{"compound": "CdIr₂O₆", "space_group": "#162", "method": "DFT-r2SCAN", "mean atomic volume [Å3/atom]": 12}
{"compound": "PtSn₂", "space_group": "#14", "method": "DFT-r2SCAN", "density of states at the Fermi energy including spin-orbit interaction [per eV per atom]": 0.43}